PET-OMAD-S (machine-learned potential) gives Mg2CdZnTe4 (I-4) a frequency of the lowest Γ-point optical mode (negative values denote imaginary frequencies) of 44.47 cm^-1, a mean κ_lat (T = 300 K) of 5.739 W m⁻¹ K⁻¹, a lattice contribution to the thermal conductivity normal to the c axis at 300 K of 5.863 W m⁻¹ K⁻¹, a lattice thermal conductivity in the c direction at 300 K of 5.491 W m⁻¹ K⁻¹ and a κl,avg (300 K, no isotope scattering) of 5.851 W m⁻¹ K⁻¹.
HISS gives tetragonal germanium disulfide (I-42d) ((001) in-plane biaxial strain of +3%) a frequency of the lowest Γ-point optical mode (negative values denote imaginary frequencies) of 100.2 cm^-1.
PET-OMat-S (machine-learned potential) predicts that trigonal MgSb2C2 (P-3m1) has a frequency of the lowest Γ-point optical mode (negative values denote imaginary frequencies) of 55.39 cm^-1.
r2SCAN predicts that GaAl3Sb4 (P-4m2) has a frequency of the lowest Γ-point optical mode (negative values denote imaginary frequencies) of 56.75 cm^-1, a mean κ_lat (T = 300 K) of 41.36 W m⁻¹ K⁻¹, a lattice contribution to the thermal conductivity normal to the c axis at 300 K of 42.89 W m⁻¹ K⁻¹, a lattice thermal conductivity in the c direction at 300 K of 38.31 W m⁻¹ K⁻¹ and a κl,avg (300 K, no isotope scattering) of 42.37 W m⁻¹ K⁻¹.